1. YLu2F3Br6 (C2/m): HSE06+D3(BJ) calculated bandgap energy 4.8 eV